First-principles data

Formula & Case & Theory & Result \\
\hline
gaseous YCp3(OH2) & - & PBE0-D3(BJ) & smallest Y-C interatomic distance, central atom to ligand 2.665 Å; largest Y-C separation between central Y and a ligand C 2.766 Å; Y-O bond length (central atom to ligand) 2.474 Å; q(Y) of the central atom, IAO 1.22 e; net Bader charge on the Y center 1.98 e \\
single Y atom on freestanding graphene with an alternating N/O-substituted divacancy of 4 rim atoms & at the transition state for passing through & r2SCAN+rVV10 & minimum Y–C distance 2.60 Å; energy cost of deforming the sheet 2.76 eV \\
gaseous YCp2(SMe) & - & PBE0-D3(BJ) & smallest Y-C interatomic distance, central atom to ligand 2.615 Å; largest Y-C separation between central Y and a ligand C 2.622 Å; Y-S bond length (central atom to ligand) 2.574 Å; q(Y) of the central atom, IAO 1.17 e; net Bader charge on the Y center 1.94 e \\
gaseous YCp2(NEtMe) & - & PBE0-D3(BJ) & smallest Y-C interatomic distance, central atom to ligand 2.635 Å; largest Y-C separation between central Y and a ligand C 2.652 Å; Y-N bond length (central atom to ligand) 2.180 Å; q(Y) of the central atom, IAO 1.26 e; net Bader charge on the Y center 1.99 e \\